Simulation summary

Compound  Space group  Case  Method  Remark  Valence band maximum below the vacuum level [eV]  measured
tetragonal CdPb4S5(001) surface  I4/m, #87  5.9-Å-thick slab  HISS  -  5.30  -
Pb4SnSe2Te3  C2/m  (010) surface, 4.4 Å film  HISS  -  5.30  -
trigonal BN2Sc(11-20) surface  P3m1, #156  9.1-Å-thick slab  DFT (PBEsol)  -  2.62  -
HgPtCl6  C2/m  sheet, 3 layers  DFT (r2SCAN)  -  6.93  -
Cd3Zn2S2Te3  Imm2  (100) surface, 8.6 Å film  DFT (r2SCAN)  -  5.38  -
double perovskite La2O6TiZn(010) surface  -  11.2-Å-thick slab  BEEF-vdW  -  6.06  -
MgTi3O6  -  (11-20) film, about 8 Å thick (on the ordered crystal's own axes), with N for the outermost O  HISS  -  7.17  -
Te-I(0001) surface  -  11.9-Å-thick slab  BLYP  -  4.90  Te (P3121): ionisation energy = 4.9 eV (photoemission threshold)
tetragonal Cs2O4U(100) surface  I4/mmm, #139  6.5-Å-thick slab  hybrid DFT (HSE06)  -  3.92  -
La2OS2  -  (010) film, about 8 Å thick (on the ordered crystal's own axes), with Te for the outermost S  DFT (r2SCAN)  -  4.40  -
monoclinic Al2Ga3InN6(100) surface  C2, #5  9.6-Å-thick slab  optPBE-vdW  -  5.87  -
triclinic Ca2CrN3(100) surface  P-1, #2  9.4-Å-thick slab  revTPSS  -  2.52  -
Cd4HgS5  Imm2  (010) surface, 10.3 Å film  WC  -  5.78  -
Lu2S2Te  Immm  (010) surface, 10.4 Å film  SG4  -  5.46  -
tetragonal F4KMoNaO2(100) surface  P4/nmm, #129  12.0-Å-thick slab  DFT (r2SCAN)  doubtful: the cells may differ in a second way, such as a distortion that only some of them made, so their differences needn't come from the stated change  7.40  -
orthorhombic F4Pd(100) surface  Fdd2, #43  11.5-Å-thick slab  DFT (r2SCAN)  -  8.95  -
orthorhombic Cl2H2MgO(100) surface  Pnma, #62  8.8-Å-thick slab  hybrid DFT (HSE06)  -  8.24  -
monoclinic Br4HgPb2(110) surface  C2/m, #12  12.7-Å-thick slab  r²SCAN+rVV10  -  5.94  -
orthorhombic ordered AlP0.5As0.5(100) surface  Pmn2_1, #31  9.8-Å-thick slab  DFT (LDA)  -  5.77  -
orthorhombic Al2LaO6Sc(100) surface  Imm2, #44  10.6-Å-thick slab  DFT (LDA)  doubtful: the cells may differ in a second way, such as a distortion that only some of them made, so their differences needn't come from the stated change  5.94  -
orthorhombic NiO3Tl(001) surface  Pnma, #62  5.2-Å-thick slab  DFT (PBEsol)  -  5.87  -
ZnO2  Pa-3  (001) surface, 7.3 Å film  HSE12  -  6.39  -
monoclinic O3SrTc(100) surface  C2/m, #12  18.2-Å-thick slab  r²SCAN+D3(BJ)-ATM  -  3.60  -
tetragonal Al2CO(110) surface  I-42d, #122  6.2-Å-thick slab  HSEsol  -  5.83  -
monoclinic AcLaS4(010) surface  Cm, #8  5.2-Å-thick slab  SCAN  -  5.25  -
BaCu2Se2  P-3m1  (11-20) surface, 10.4 Å film  HISS+SOC  -  4.22  -
tetragonal Ba2HfSe4(100) surface  I4/mmm, #139  12.8-Å-thick slab  DFT (r2SCAN)  -  4.57  -
orthorhombic Bi2Se2Te(100) surface  Immm, #71  10.6-Å-thick slab  hybrid DFT (HSE06)  -  5.31  -
monoclinic Pb7S3Se4(110) surface  C2/m, #12  8.3-Å-thick slab  r²SCAN+rVV10  -  4.94  -
CaZnAs  C2/m  (001) surface, 12.7 Å film  SG4  -  3.02  -
CaAuSb  P63mc  (10-10) surface, 16.1 Å film  DFT (r2SCAN)  -  4.06  -
Cd5ZnS2Se4  P31m  (10-10) surface, 6.3 Å film  hybrid DFT (HSE06)  -  6.38  -